{"compound": "reaction MoH2Cp2(g) + 2 NH3(g) → Mo(s) + 4 C2H4(g) + 2 HCN(g)", "method": "ωB97M(2) with measured sublimation enthalpies", "remark": "the same calculation in ωB97M-V missed its lab check", "reaction enthalpy at 298 K [eV]": 3.44}
{"compound": "reaction Ni(dmap)2(g) + 2 SiH3Cl(g) → NiSi2(s) + CH3N(CH3)CH2C(CH3)O(g) + CH3CHCH2(g) + CH3NCH2(g) + 2 H2(g) + 2 HCl(g) + H2O(g)", "system": "dmap: 1-dimethylamino-2-propoxide", "method": "ωB97M(2) with measured sublimation enthalpies and rev-vdW-DF2's formation energy of the solid", "remark": "the same calculation in ωB97M-V missed its lab check", "reaction enthalpy at 298 K [eV]": 2.18}
{"compound": "reaction 1/2 [RhCl(CO)2]2(g) + 1/2 SiH4(g) → Rh(s) + 1/2 SiCl2(g) + 2 CO(g) + H2(g)", "method": "ωB97M-V with measured sublimation enthalpies", "remark": "this method missed its lab check", "reaction enthalpy at 298 K [eV]": 0.45}
{"compound": "the reaction MoO2Br2(g) + 5/2 Si2H6(g) → MoSi2(s) + SiBr2(g) + 2 SiO(g) + 15/2 H2(g)", "method": "CCSD(T) with measured sublimation enthalpies and rev-vdW-DF2's formation energy of the solid", "reaction enthalpy at 298 K [eV]": -0.39}
{"compound": "reaction Ru(EtCp)(dmpd)(g) + 28 N2O(g) → Ru(s) + 14 CO2(g) + 10 H2(g) + 28 N2(g)", "system": "dmpd: 2,4-dimethylpentadienyl", "method": "ωB97M(2) with measured sublimation enthalpies", "remark": "the same calculation in ωB97M-V missed its lab check", "reaction enthalpy at 298 K [eV]": -81.73}
{"compound": "reaction IrF6(g) + 3 chd(g) → Ir(s) + 3 C6H6(g) + 6 HF(g)", "system": "chd: 1,3-cyclohexadiene", "method": "ωB97M(2) with measured sublimation enthalpies", "remark": "the same calculation in ωB97M-V missed its lab check", "reaction enthalpy at 298 K [eV]": -7.82}
{"compound": "reaction Ni(tmeda)Cl2(g) + 2/3 Si3H8(g) → NiSi(s) + tmeda(g) + SiCl2(g) + 8/3 H2(g)", "system": "tmeda: tetramethylethylenediamine", "method": "ωB97M-V with measured sublimation enthalpies and rev-vdW-DF2's formation energy of the solid", "remark": "this method missed its lab check", "reaction enthalpy at 298 K [eV]": -0.37}
{"compound": "reaction 3 Ir(acac)(CO)2(g) + 5/2 Si2H6(g) → Ir3Si5(s) + 3 CH3C(O)CHCCH2(g) + 3/2 CO2(g) + 9/2 CO(g) + 15/2 H2(g) + 3/2 H2O(g)", "system": "acac: acetylacetonate", "method": "CCSD(T) with measured sublimation enthalpies and rev-vdW-DF2's formation energy of the solid", "reaction enthalpy at 298 K [eV]": 0.20}
{"compound": "TiF₄(g) + 8 SiHCl₃(g) → TiSi₂(s) + 4 SiCl₄(g) + 2 SiF₂(g) + 8 HCl(g)", "method": "ωB97M-V with measured sublimation enthalpies and rev-vdW-DF2's formation energy of the solid", "remark": "this method missed its lab check", "reaction enthalpy at 298 K [eV]": 7.19}
{"compound": "deposition of NbSi₂(s) from NbBr₅(g) and 9/2 SiH₃CH₃(g), releasing 5/2 SiBr₂(g), 27/4 H₂(g) and 9/2 CH₃(g)", "method": "ωB97M-V with measured sublimation enthalpies and rev-vdW-DF2's formation energy of the solid", "remark": "this method missed its lab check", "reaction enthalpy at 298 K [eV]": 9.59}